DFT results

crystal  system  functional  remark  result
InGaZnO4 in the amorphous state  O atom (bonded to 2 In and 1 Ga; 3.23 Å from the defect) at an O vacancy holding two H (charge 0; as two H on metals; the missing O was bonded to 2 In and 1 Zn; nearest metals In at 2.0 Å, In at 2.4 Å, Zn at 3.2 Å, Ga at 3.3 Å and Ga at 3.6 Å)  r²SCAN  such values missed their lab check; a learned potential made the glass  ¹⁷O NMR quadrupolar coupling parameter C_Q 3.28 MHz; electric field gradient asymmetry parameter 0.72
amorphous In-Ga-Zn-O (In:Ga:Zn = 2:1:1)  O atom (bonded to 3 In and 1 Zn; 3.45 Å from the defect) at an O vacancy (charge +2; the missing O was bonded to 2 In, 1 Ga and 1 Zn; nearest metals Zn at 2.2 Å, Ga at 2.4 Å, In at 2.4 Å, In at 2.6 Å and Zn at 3.5 Å)  HSE06 on r²SCAN geometries  such values missed their lab check; a learned potential made the glass  ¹⁷O NMR quadrupolar coupling parameter C_Q 2.04 MHz
gallium zinc oxide (amorphous, 1 Ga per 2 Zn)  O atom (bonded to 1 Ga and 2 Zn; to 1 Ga and 3 Zn without the defect; 2.76 Å from the defect) at interstitial H (charge -1; as a hydroxyl; nearest metals Ga at 2.4 Å, Zn at 2.5 Å, Zn at 2.5 Å, Zn at 2.6 Å and Zn at 3.0 Å)  LAK on r²SCAN geometries  such values missed their lab check; a learned potential made the glass; it may ionize in a larger cell; metals trap two of the electrons, and in HSE06 such forms are almost never as stable as charge +1  ¹⁷O NMR quadrupolar coupling parameter C_Q 3.68 MHz